Computed values

monoclinic SnGe2N4 [P2_1/m] by GGA-PBEsol → transverse acoustic velocity vT in polycrystalline form 3.175 km s⁻¹, Debye temperature derived from elastic moduli 443.7 K
monoclinic intermetallic Pt2NiPd2 [Cm] by EAM (force field) → transverse acoustic velocity vT in polycrystalline form 2.053 km s⁻¹, Debye temperature derived from elastic moduli 286.3 K